First-principles data

## Si<sub>2</sub>CN<sub>4</sub> (Aea2), Cr<sub>i</sub>
r2SCAN results
Bader charge on Cr for defect charge state q = -4: 1.33 e